Computed values

Within HISS, interstitial N in monoclinic hafnium oxide (spin state with total moment 1 μB for defect charge 0 and 0 μB for defect charge -1) (remark: such values missed their lab check) is found to have a Franck–Condon energy E$_{FC}$ in final charge state 0, from the ground-state geometry of initial charge state -1 of 1.75 eV, a Huang–Rhys factor in charge state 0, starting from the geometry of charge state -1 of 59, an effective vibrational energy ħΩ of the charge 0 state along the 0/-1 configuration coordinate of 26 meV, a Franck–Condon energy E$_{FC}$ in final charge state -1, from the ground-state geometry of initial charge state 0 of 1.88 eV, a Huang–Rhys factor in charge state -1, starting from the geometry of charge state 0 of 46 and an effective vibrational energy ħΩ of the charge -1 state along the 0/-1 configuration coordinate of 38 meV.